Computed values

Compound, Symmetry, Method, Result
Pb3Cu3(PO4)4, C2/c, r2SCAN+rVV10, ρ_calc 5.73 g/cm3; ΔE vs. competing phases 1 meV atom⁻¹; atomisation energy per atom 5.04 eV/atom
Ba2WS5, P21/c, DFT (r2SCAN), atomic volume 30.1 Å³ per atom
GaScO, P-3, DFT (r2SCAN), formation energy per atom -2.29 eV/atom
Cu2LaBaO4, Pmma, hybrid DFT (HSE06), computed direct band gap 3.03 eV; ρ_calc 6.22 g/cm3; ΔE vs. competing phases 35 meV atom⁻¹